Computed values

Q: What does r²SCAN give for PdP2O6 in Pmna?
A: The ε(0) is 4.8.

Task: estimate the r²SCAN+U and PBEsol+U result for Ba2 Cr1 Nb1 O6 in P6_3/mmc, no. 194.
Answer: ε(0) 33.4